Crystal, Symmetry, Case, Functional, Remark, Result
TlCuHfS3, Cmcm, "Br substituting for S (3-fold site), 1 in 18", LDA, doubtful, net spin moment of the cell 0.114 μB; largest spin moment on one atom 0.027 μB
Sr2CaI6, -, "neutral vacancy on the Ca sublattice in a sheet, supercell size: 45 atoms", r²SCAN+D3(BJ)-ATM, -, net spin moment of the cell 2 μB; largest spin moment on one atom 0.415 μB
MgCd2SeTe2, "P3m1, No. 156", "Sb-on-Te substitution (site 4 of 4), substituted fraction x = 1/12", r²SCAN+D3(BJ), "doubtful: the moment doesn't fit the electron count, so bands are partly filled on this k-mesh", net spin moment of the cell 0.556 μB; largest spin moment on one atom 0.136 μB
ordered InP0.5As0.5, "Pmm2, No. 25", "neutral vacancy on the In sublattice (site 2 of 5), supercell size: 32 atoms", optB88-vdW, "doubtful: the moment doesn't fit the electron count, so bands are partly filled on this k-mesh", net spin moment of the cell 1.163 μB; largest spin moment on one atom 0.142 μB
beta-V2O5, -, "Ni-on-vanadium substitution (4-fold site), substituted fraction x = 1/8", r²SCAN+rVV10, -, net spin moment of the cell 1 μB; largest spin moment on one atom 0.746 μB
8H-ZnS, -, "I-on-S substitution (site 4 of 4), x_I = 3.12%", mBEEF, "doubtful: the moment doesn't fit the electron count, so bands are partly filled on this k-mesh", net spin moment of the cell 0.778 μB; largest spin moment on one atom 0.065 μB
infinite-layer SrCuO2, -, "Cr-on-Cu substitution, substituted fraction x = 1/8", HSEsol, -, net spin moment of the cell 5 μB; largest spin moment on one atom 3.054 μB
tetragonal SrTiO3, -, "In-on-Sr substitution, substituted fraction x = 1/8", r²SCAN, doubtful: the cell's symmetry or starting geometry may have kept it from a lower structure, net spin moment of the cell 0.200 μB; largest spin moment on one atom 0.021 μB
cubic perovskite RbUO3, -, "K-on-Rb substitution, substituted fraction x = 1/8", Hartree-Fock, -, net spin moment of the cell 8 μB; largest spin moment on one atom 0.906 μB
NpOSe, P4/nmm, "neutral Se vacancy, 24-atom cell", PBEsol+U+D3(BJ), -, net spin moment of the cell 26 μB; largest spin moment on one atom 3.206 μB
SrWO4, "C2/c, No. 15", "Ta-on-Sr substitution, substituted fraction x = 1/4", vdW-DF-cx, -, net spin moment of the cell 0.997 μB; largest spin moment on one atom 0.257 μB
Cd2Zn4S3Se3, "P3m1, No. 156", "Sb-on-S substitution (site 1 of 3), substituted fraction x = 1/12", r²SCAN, "doubtful: the moment doesn't fit the electron count, so bands are partly filled on this k-mesh", net spin moment of the cell 0.556 μB; largest spin moment on one atom 0.135 μB
NbMnPt14, "P4/mmm, No. 123", "neutral vacancy on the Pt sublattice (site 2 of 5), supercell size: 32 atoms", r²SCAN, doubtful, net spin moment of the cell 9.198 μB
MgO2, "Pa-3, No. 205", "Au-on-Mg substitution, substituted fraction x = 1/16", WC, -, net spin moment of the cell 1 μB; largest spin moment on one atom 0.433 μB
HfS3, "P2_1/m, No. 11", "Ir-on-Hf substitution, x_Ir = 12.5%", rVV10, -, net spin moment of the cell 1 μB; largest spin moment on one atom 0.273 μB
CaSb2O4, C2/m, "neutral H interstitial, 28-atom cell", LDA, doubtful, net spin moment of the cell 0.333 μB; largest spin moment on one atom 0.051 μB
SrMnTeO6, "P312, No. 149", "neutral vacancy on the O sublattice, supercell size: 27 atoms", PBEsol, -, net spin moment of the cell 9 μB; largest spin moment on one atom 2.489 μB
cinnabar-type CdTe, P3121, "V substituting for Cd, 1 in 12", r²SCAN+D3(BJ), -, net spin moment of the cell 3 μB; largest spin moment on one atom 2.743 μB
α-NiMoO4, -, "Pt-on-Mo substitution (site 1 of 2), substituted fraction x = 1/4", PBEsol, -, net spin moment of the cell 8 μB; largest spin moment on one atom 1.500 μB
tetragonal perovskite SrHfO3, -, "Ag-on-Hf substitution, substituted fraction x = 1/6", r²SCAN, "doubtful: the moment doesn't fit the electron count, so bands are partly filled on this k-mesh", net spin moment of the cell 0.876 μB; largest spin moment on one atom 0.305 μB
YScN2, "Pmmm, No. 47", "neutral vacancy on the Sc sublattice (site 2 of 2), supercell size: 24 atoms", LDA, doubtful, net spin moment of the cell 0.269 μB; largest spin moment on one atom 0.053 μB
hexagonal CrSi2, -, "neutral vacancy on the Si sublattice, supercell size: 27 atoms", WC, "doubtful: the moment doesn't fit the electron count, so bands are partly filled on this k-mesh", net spin moment of the cell 1.674 μB; largest spin moment on one atom 0.524 μB
antifluorite Mg2Ge, -, "Nb-on-Mg substitution, substituted fraction x = 1/32", r²SCAN, "doubtful: the moment doesn't fit the electron count, so bands are partly filled on this k-mesh", net spin moment of the cell 2.778 μB; largest spin moment on one atom 1.414 μB
Ba3NbFe2O9, "P-3m1, No. 164", "neutral vacancy on the Ba sublattice (site 1 of 2), supercell size: 30 atoms", HSE06, -, net spin moment of the cell 16 μB; largest spin moment on one atom 3.804 μB